Computed values

| Formula | Space group | Case | Theory | Remark | Substitutional energy [eV] |
|---|---|---|---|---|---|
| chalcopyrite CdSnAs2 | I-42d | Li substituting for Cd, 1 in 8 | r2SCAN | doubtful | -0.1 |
| chalcopyrite CdSnP₂ | I-42d, No. 122 | point defect Ga_Cd, 1/8 substitution | SevenNet-l3i5+D3(BJ) (machine-learned potential) | - | -0.5 |
| double perovskite Sr₂AlNbO₆ | - | point defect Mo_Nb, 1/4 substitution | HSE06 | doubtful: it includes the strain energy of another functional's geometry | 3.7 |
| Mg₂Zn₄S₃Se₃ | Pm, No. 6 | point defect Cl_Se (site 3 of 3), 1/6 substitution | HSE06 | - | 1.6 |
| Ni₂VPO₇ | Cm, No. 8 | point defect Au_Ni, 1/6 substitution | PBEsol | - | 2.1 |
| Zn₂TiO₄ | P4₃22, No. 95 | point defect Te_Zn (6-fold site), 1/8 substitution | r2SCAN | - | 5.8 |
| LaAuZn₂Ge | I4mm, No. 107 | point defect Ni_Au, 1/5 substitution | HSE06 | - | 0.6 |
| Ag₂Cu | P-3m1, No. 164 | point defect Pb_Ag (site 2 of 3), 1/24 substitution | BEEF-vdW | doubtful: it includes the strain energy of another functional's geometry | 0.6 |
| AlB2-type NbB₂ | - | point defect Rh_Nb, 1/8 substitution | mBEEF | doubtful: it includes the strain energy of another functional's geometry | 2.4 |
| In4Ga3P6As | Imm2 | Sn substituting for P (site 6 of 6), 1 in 12 | PET-MAD-S 1.6 (machine-learned potential) | - | 1.8 |
| Mg2YAg | Cmcm | Sc substituting for Y, 1 in 8 | PET-OMat-S (machine-learned potential) | - | 0.4 |
| Ga5Al2As7 | Imm2 | Zn substituting for Ga (site 3 of 3), 1 in 10 | PET-OMat-S (machine-learned potential) | - | 0.5 |